Simulation summary

## BaAgSeF [P4/nmm]
DFT-r2SCAN results
V/N: 22.4 Å³/atom